DFT results

A substitutional Ge impurity at the N site in β-Si3N4 (charge -2, spin 1/2, on the N site with 3 Si at a mean 1.74 Å, about Cs symmetry, nucleus: N with 3 Si at 1.67 to 1.83 Å, 1.83 Å from the atom with the most spin, mean of 2 alike) was studied in HSE06 (remark: this charge is never the stable one), where its isotropic part of the nitrogen-14 hyperfine tensor equals 65.7 MHz, its dipolar hyperfine coupling T of ¹⁴N (A∥ = A_iso + 2T) equals 3.74 MHz, its quadrupolar coupling constant CQ for nitrogen-14 equals -1.79 MHz, its quadrupolar asymmetry parameter ηQ equals 0.40, its site spin magnetisation (Voronoi-cell integration) equals 0.101 electrons and its PAW-sphere s spin population of the atom equals 0.021 electrons. the reaction Ru(PhEt)* + O* → Ru* + cyclo[C(CH2CH3)(O)CHCHCHCHCH]* on Ru(0001) (PhEt: ethylbenzene) was studied in r2SCAN+rVV10//rev-vdW-DF2 (remark: the same calculation in rev-vdW-DF2 missed its lab check; only an estimate, as no saddle converged), where its barrier height from the separately adsorbed reactants equals 2.18 eV. Within r2SCAN+rVV10, F adsorbed on clean Ge(100)-p(2×2) with tilted dimers, 4.7 atoms/nm² (1.28 nm² surface cell) (remark: this method missed its lab check on level shifts) is found to have a shift of the vacuum level from the unmodified surface, relative to the potential deep in the slab of 1.68 eV. Within HSE06, substitutional Hg in diamond (C) (minimum-energy configuration at every charge state) (remark: the spin is unsure) is found to have an acceptor level (0/-) above Ev of 2.76 eV, a pressure derivative of the (0/-1) level position above the valence-band maximum of 3 meV/GPa and a rate of change with pressure of EC − ET for the (0/-1) level of 2 meV/GPa. Within HSE06, Ca on In's site in bixbyite In2O3 (Ia-3) (charge 0, spin 1/2, on the In site with 6 O at a mean 2.18 Å, about C1 symmetry, nucleus: Ca with 6 O at 2.27 to 2.42 Å, part of the defect, 2.42 Å from the atom with the most spin) (remark: a lower, rearranged state exists) is found to have a ⁴³Ca nuclear quadrupole coupling constant of -4.22 MHz, a quadrupolar asymmetry parameter ηQ of 0.32, a site spin magnetisation (Voronoi-cell integration) of -0.002 electrons, a PAW-sphere s spin population of the atom of -0.001 electrons and an atomic d spin population ρd (PAW sphere) of -0.002 electrons. Hf0.5Zr0.5O2 (polar orthorhombic, No. 29) doped with Al and Ta on 3.12% and 3.12% of the cation sites respectively (stress-free, single Hf15Zr15AlTaO64 special quasirandom structure, lowest-barrier path found without constraints for polarization reversal in 32 formula units) was studied in HSE06 on r2SCAN+rVV10 geometries, where its calculated band gap Eg (at the transition state) equals 5.61 eV. the gas-phase reaction NiBr2 + H2 → NiHBr + HBr was studied in transition-state theory on PBE0-D3(BJ) (remark: not checked against measurements; the saddle lies below the separated products; oxidative addition wasn't searched), where its log10 of the effective first-order rate constant in s⁻¹ for 100 Pa of coreactant at 200 °C equals -7.3, its log10 of the effective first-order rate constant in s⁻¹ for 100 Pa of coreactant at 300 °C equals -4.5 and its log10 of the effective first-order rate constant in s⁻¹ for 100 Pa of coreactant at 400 °C equals -2.9. O vacancy near the amorphous HfO2/amorphous InGaZn4O7 interface (within non-crystalline HfO2, 5.4 Å from interface no. 1) was studied in HSE06 (remark: one site in one model; one charge is only metastable; the defect moves or rebonds away from this site; a lower structure may be missing; this method missed its lab check), where its +2/+1 CTL referenced to the VBM of amorphous InGaZn4O7 equals 5.64 eV and its +2/0 CTL referenced to the VBM of amorphous InGaZn4O7 equals 4.58 eV. Within ωB97X-D3(BJ), the reactant complex of the gas-phase abstraction Ru(chd)(CO)3 + Cl → Ru(cyclo[CH2CHCHCHCHCH])(CO)3 + HCl (doublet; chd: 1,3-cyclohexadiene) is found to have a relative entropy at 298 K and 1 bar (vs. separated reactants) of -92.9 J/(mol K), a length of the extra ruthenium-chlorine bond connecting the two reaction partners of 2.38 Å, a Ru–Cl Mayer BO (additional inter-reactant bond) of 0.82, a Hirshfeld partial charge summed over the first reactant's atoms of 0.34 e and a fragment spin population of reactant 1 of 0.96. Within ωB97M-V/SMD//B3LYP-D4 with no outer waters, the aqueous conversion of [SnF3(H2O)3]⁺ (octahedral, singlet) to [SnF3(H2O)4]⁺ (pentagonal bipyramidal, singlet) (liquid water as the balancing species) (remark: not checked against measurements) is found to have a ΔG⦵ at 25 °C of 22.5 kJ/mol. Within rev-vdW-DF2//r2SCAN+rVV10, the removal of one surface atom as AlH3(g) on initially bare Al(110), after adsorbing 4.4 H per nm² (0.90 nm² cell) (remark: not checked against measurements; a rebuilt layer, which a real surface needn't reach; an upper bound) is found to have a lowest-energy removal cost among the sites examined, any ligands taken off the surface of 1.45 eV. Within r2SCAN+rVV10, the reaction Si2H6(g) → SiH3* + SiH3* (dissociative adsorption) at the two atoms of one dimer (bare Si and bare Si) on Si(001)-(2×1) with H on the surrounding sites and one Sb atom in the nearest non-bonded equivalent top-layer site (no Sb–H bond, A = 2.36 nm²) is found to have a zero-point correction to Ea from the adsorbed state of -0.07 eV, a difference in zero-point energy between the transition state and the separated reactants of -0.04 eV, a ΔE_ZPE of adsorption, prior to reaction of 0.03 eV and a change in zero-point energy from the separated reactants to the product of 0.05 eV. the elementary step CH3C(O)CHC(CH2)O* + * → CH3C(O)CHC(CH)O* + H* on CoSi2(111) with Si termination was studied in rev-vdW-DF2 (remark: this method missed its lab check; the surface itself rearranges), where its Ea from the adsorbed reactant equals 0.87 eV. Within r2SCAN-D4/SMD//B3LYP-D4, Si–N bond cleavage in Si(CH3)(NH2)2-NHSiH3 (a cluster model of SiCN) by HF in aqueous solution (associative pathway, 3 additional explicit waters, etchant concentration 1 mol/L) (remark: this method missed its lab check) is found to have a Gibbs free energy of the reactant complex relative to the separated reactants at 25 °C of -5.6 kJ/mol, an activation free energy from the separated reactants to the first transition state (Si–O bond formation) at 25 °C of 22.7 kJ/mol, a ΔG of the first intermediate (adduct) vs. separated reactants at 25 °C of -7.6 kJ/mol, a free energy of the second transition state (2 hydrogen transfers) with respect to the isolated reactants at 25 °C of 2.0 kJ/mol, a G(INT2, adduct) − G(separated reactants) at 25 °C of -6.0 kJ/mol and a Gibbs free energy of TS3 (2 H transfers) relative to the separated reactants at 25 °C of -12.4 kJ/mol. Reacted AlEt3 (split into C4H10Al (on O) and C2H5 (on Mo)) on Mo(110), with half a layer of O in threefold hollows (2×1) (coverage 0.89 per nm²) was studied in r2SCAN on r2SCAN+rVV10 geometries (remark: other products may be lower), where its electron work function (EWF) with adsorbate equals 4.51 eV. Rh(CH3CH(CH2)CH3)F adsorbed on Al/Rh-terminated RhAl(110) was studied in rev-vdW-DF2, where its rhodium–fluorine bond length in the adsorbate equals 2.17 Å. Within CCSD(T)//ωB97X-D3(BJ), the gas-phase ion-pair formation e⁻ + SiMe3(SH) → SiMe3⁺ + SH⁻ + e⁻ (remark: not checked against measurements) is found to have a 0 K thermochemical limit for the reaction of 8.04 eV. An O atom (neighbours Zn at 1.87 Å (which has 4 O), Zn at 1.97 Å (4 O), In at 2.03 Å (5 O); 3.18 Å from the defect) at an O vacancy (charge +2; the missing O was bonded to 2 In and 2 Zn; nearest metals In at 2.0 Å, In at 2.2 Å, Zn at 2.7 Å, Zn at 3.2 Å and Zn at 3.7 Å) in amorphous mixed oxide of indium, gallium and zinc in the atomic proportions 1:3:2 was studied in r²SCAN (remark: not checked against measurements; a learned potential made the glass; without the cell's charged background, about 0.2 eV higher per unit of positive charge; with the core hole its sign may differ), where its ΔEB(O 1s, initial state) with respect to the pristine-film O average equals -0.44 eV and its defect-induced initial-state shift in the O 1s binding energy of the same atom equals -0.53 eV. Within r2SCAN on r2SCAN+rVV10 geometries, a C atom (in C3H8N; bonded to 3 H and C) of the adsorbed product of the step Hf(NEtMe)4 → Hf(NEtMe)3* + NEtMe* on bare Si(100) p(2×2) surface with tilted dimers (adsorbed at an areal density of 0.85/nm²) (remark: the product may have lower forms) is found to have a ground-state Bader charge of C of 0.00 e, a final-state partial charge on C from Bader analysis, including the charge of the core hole of -1.13 e and a screening electrons gained by the adsorbate with the core hole (Bader count, which overstates charge transfer) of 0.17. A substitutional Zr impurity at the B site in cubic BAs (F-43m, cubic) (1E20 defects/cm3 of charge +1, Zr relaxes away from the ideal site, phonon scattering by carriers not included) was studied in HSE06 (partly with r2SCAN force constants) + T-matrix and Boltzmann transport (remark: the same calculation in r2SCAN missed its lab check on dopants that give free carriers; from a small supercell, whose images affect the defect strongly), where its phonon thermal conductivity degradation (T = 300 K) equals 94 % and its increase in thermal resistivity at 300 K equals 9.0 m K/kW. gaseous Zr(MeCp)(OMe) (name: methoxo(methylcyclopentadienyl)zirconium) was studied in B2GP-PLYP-D3(BJ)//ωB97X-D3(BJ) (remark: the singlet is spin-contaminated, so the true gap is probably about twice this), where its singlet energy relative to the triplet (without ZPE) equals 0.14 eV. Within r2SCAN ΔSCF, an O atom (neighbours Zn at 2.04 Å (which has 4 O), Zn at 2.05 Å (4 O), Zn at 2.13 Å (4 O), In at 2.16 Å (5 O); 3.33 Å from the defect) at an O vacancy holding one H (charge +1; as H on metal; the missing O was bonded to 2 Ga and 1 Zn; nearest metals Ga at 1.9 Å, Zn at 2.7 Å, Ga at 3.1 Å, Zn at 3.2 Å and Ga at 3.3 Å) in a-InGaZnO4 (low density, 5.24 g/cc) (remark: not checked against measurements; a learned potential made the glass; without the cell's charged background, about 0.2 eV higher per unit of positive charge) is found to have an O 1s chemical shift in binding energy, referenced to the average of all O sites in the defect-free film of 0.32 eV. Within rev-vdW-DF2, surface-bound SiH2Br on (10-11)-oriented hexagonal MoSi2 with silicon termination (remark: some starts fell apart, so it may be short-lived) is found to have a sum of net atomic Bader charges over the adsorbate of -0.24 e, a work-function difference between the surface with and without the adsorbate, one adsorbate per 1.07 nm² of 0.11 eV and a largest harmonic frequency of the adsorbed species of 2107 cm^-1. The reaction Hf* + 4 F* + SiBr4(g) → Hf vacancy + HfF3Br(g) + SiFBr3(g) at a top Hf atom (originally bonded to 6 F) on (100) facet of HfF4 (1.52 nm² surface cell) was studied in rev-vdW-DF2//r2SCAN+rVV10 (remark: r2SCAN+rVV10 missed its lab check on which materials etch), where its overall reaction energy per removed atom equals 2.43 eV. O_i defect in amorphous In-Ga-Zn oxide, cation ratio In:Ga:Zn = 1:1:4 (at a site where it rests at charge 0 as a peroxide ion, with O bonded to Zn at 2.00 Å, In at 2.23 Å, and O bonded to Zn at 1.97 Å, Zn at 1.98 Å, Fermi level at the conduction band minimum, against ½O2) was studied in DD-PBE0 (remark: a learned potential made the glass; not checked against measurements, and a related check on crystals missed; one site in one model; includes a lasting rearrangement of the glass), where its defect formation energy, q = -2 equals -2.07 eV. Within r²SCAN, polar orthorhombic (space group No. 29) HfO2 co-substituted with Y (12.5% of cation sites) and Ti (6.25% of cation sites) plus compensating O-site vacancies (3.12% of O sites) (zero external stress, random alloy modelled by one Hf26Y4Ti2O62 SQS) (remark: not checked against measurements; the polar phase is strongly distorted) is found to have a bulk modulus (Voigt–Reuss–Hill average) of 212 GPa and a polycrystalline shear modulus in the Hill approximation of 95 GPa. Within r²SCAN, an O atom (bonded to 2 In and 1 Ga; to 3 In and 1 Ga without the defect; 2.74 Å from the defect) at an O vacancy holding one H (charge +1; as H on metal; the missing O was bonded to 3 In and 1 Ga; nearest metals Ga at 1.7 Å, In at 2.2 Å, In at 2.5 Å, Ga at 3.3 Å and In at 3.4 Å) in amorphous In-Ga mixed oxide with a molar In-to-Ga ratio of 3:1 (remark: such values missed their lab check; a learned potential made the glass) is found to have a nuclear quadrupole coupling constant C_Q of ¹⁷O of 4.35 MHz and a ηQ of 0.72. germanium (space group Fd-3m) with a substitutional bismuth concentration of 1.4×10²¹ atoms/cm³ (3.12 at.%) (regularly spaced neutral dopants, constrained to the pristine r2SCAN cell, no SO coupling, CBM assigned to the L point) was studied in LAK on r2SCAN geometries (remark: not checked against measurements), where its free electrons per dopant equals 1. Within r2SCAN+rVV10 on rescaled rev-vdW-DF2 geometries, Ge in place of one Si atom in the top plane of the Si-terminated tetragonal WSi2(112) surface (remark: the same calculation in rev-vdW-DF2 missed its lab check on pure metals) is found to have a substitutional formation energy E_form (Ge supplied by solid germanium, Si removed to solid silicon) of -0.15 eV and an energy of segregation from the corresponding site 4.4 Å deep to this site (negative if favorable) of -0.82 eV. the gas-phase dissociation CF3CH2 → CH2=CF2 + F (parent molecule: 2,2,2-trifluoroethyl radical) was studied in ωB97M-V//ωB97X-D3(BJ) (remark: not checked against measurements), where its dissociation energy at 0 K equals 2.63 eV. a free-standing (001) film of 6 cation layers cut from polar orthorhombic (Pca21) Hf0.5Zr0.5O2 (polar axis c, Hf and Zr in alternate planes, with 1 HCl taken up on each face per 26 Å² cell, faces named by its polarization as cut) was studied in r2SCAN+rVV10 (remark: not checked against measurements; the film left that phase as it relaxed, and what it became depends on the search; rough, as the bare film leaves this phase), where its E_ads per HCl on the clean slab (negative if exothermic) equals -1.708 eV. Within r2SCAN+rVV10, CH3F on Ir(111) bearing a (2×2) quarter layer of O at fcc sites (undissociated, 0.98 molecules/nm²) is found to have an adsorbate charge state from Bader charge analysis (net charge, electron gain negative) of 0.02 e and an adsorption-induced work function change of -0.70 eV.